cubic GeTe [Fm-3m] | r2SCAN+rVV10 | average Bader charge of Ge: 0.43 e | average Bader charge of Te: -0.43 e
InRbO [C2/m] | r2SCAN+rVV10 | average Bader charge of Rb: 0.76 e | average Bader charge of In: 0.58 e | average Bader charge of O: -1.35 e
LaSe2F [Pm] | r2SCAN+rVV10 | average Bader charge of La: 2.02 e | average Bader charge of Se: -0.61 e | average Bader charge of F: -0.81 e
Y8P3Te3S [R-3m] | r2SCAN+rVV10 | average Bader charge of Y: 1.61 e | average Bader charge of P: -2.22 e | average Bader charge of Te: -1.52 e | average Bader charge of S: -1.67 e